* Tl$_{2}$PbMo$_{2}$O$_{8}$ in R$\bar{3}$m, rhombohedral: r²SCAN+rVV10 lowest zone-centre optical mode frequency -56 cm-1, max. Gamma-point phonon frequency (incl. LO/TO splitting) 941 cm-1
* ordered Hg$_{0.25}$Cd$_{0.75}$Se in C2/m, monoclinic: r²SCAN+rVV10 lowest zone-centre optical mode frequency 14 cm-1, max. Gamma-point phonon frequency (incl. LO/TO splitting) 264 cm-1
* TlAsSe2 in R-3m: r²SCAN+rVV10 lowest zone-centre optical mode frequency -32 cm-1, max. Gamma-point phonon frequency (incl. LO/TO splitting) 209 cm-1
* ordered K$_{0.5}$Li$_{0.5}$BeF$_{3}$ in I$\bar{4}$2d, tetragonal: r²SCAN+rVV10 lowest zone-centre optical mode frequency 42 cm-1, max. Gamma-point phonon frequency (incl. LO/TO splitting) 1027 cm-1
* Cd3I4Br2 in Pmmn: r²SCAN+rVV10 lowest zone-centre optical mode frequency 22 cm-1, max. Gamma-point phonon frequency (incl. LO/TO splitting) 160 cm-1, smallest principal static dielectric constant 6.17
* K$_{3}$SrB$_{5}$O$_{10}$ in P$\bar{1}$, triclinic: r²SCAN+rVV10 lowest zone-centre optical mode frequency 44 cm-1, max. Gamma-point phonon frequency (incl. LO/TO splitting) 1508 cm-1
* GaTeCl in Pnnm, orthorhombic: r²SCAN+D4 lowest zone-centre optical mode frequency 21 cm-1, max. Gamma-point phonon frequency (incl. LO/TO splitting) 382 cm-1
* LaCuTe$_{2}$ in P3m1, trigonal: r²SCAN+rVV10 lowest zone-centre optical mode frequency 67 cm-1, phonon ω$_{max}$ 179 cm-1